formula	space group	system	functional	remark	result
iron nitride Fe3N2	R-3c	spins 120° order	HSE06	-	magnetic moment 0.00 Bohr magnetons per atom
InSbSeTe2	R-3m	R-3m order with 0% unlike pairs	PET-OMat-S (machine-learned potential)	doubtful: it includes the strain energy of another functional's geometry	total energy with respect to the R-3m configuration with 33% unlike-atom pairs 2.220 meV/atom
La5Nb2O12	C2/m	+2.25% uniaxial strain along [100]	r²SCAN	-	largest La–ligand distance in the first coordination shell 2.558 angstrom; average lateral strain -0.721 %
magnesium zinc cadmium oxide Mg4ZnCdO6	C2	-1% uniaxial strain along [010]	r²SCAN	-	me* 0.31 mₑ
TiIr2Ni intermetallic	I-4m2	-	PBEsol	-	computed energy band gap 0.00 eV
Rb2Sn2AsBi	P3m1	-	PBEsol	-	volume per atom 36.3 A^3/atom
VNi intermetallic	Amm2	-	MEAM (force field)	-	volume per atom 12.6 A^3/atom
copper germanium telluride (Cu2GeTe3)	Imm2	at 2 GPa	PBEsol	-	θD from elastic constants 219.5 K
NbW3Mo intermetallic	Fmm2	+1% uniaxial strain along [010]	r²SCAN	-	largest Mo–ligand distance in the first coordination shell 2.776 angstrom; average lateral strain -0.307 %
iron silicide Fe7Si	I4/mmm	-	HSE03	-	magnetic moment 2.32 Bohr magnetons per atom
palladium germanide Pd7Ge	Fm-3m	+2.4% biaxial strain in the (001) plane	r²SCAN	-	computed energy band gap 0.00 eV
gadolinium cobalt carbide GdCoC2	Cc	-	SevenNet-l3i5 (machine-learned potential)	-	volume per atom 12.4 A^3/atom
CuAl2S3I	Cm	+4.5% uniaxial strain along [100]	r2SCAN+D4	-	E_strained − E_unstrained 11.13 meV/atom; axial stress under uniaxial loading (tensile positive) 3.551 GPa
mercury magnesium telluride Hg3MgTe4	R3m	-	r²SCAN	-	elastic modulus C44 11.76 GPa; Hill-averaged Poisson ratio 0.345; longitudinal acoustic velocity (polycrystalline average) 2.923 km/s; polycrystalline transverse sound velocity 1.422 km/s; θD from elastic constants 145.2 K
tin yttrium sulfide SnY4S7	P-3m1	-	rev-vdW-DF2	-	volume per atom 25.0 A^3/atom
Ag4SiGeS6	P1	-	PBEsol	-	me* 0.15 mₑ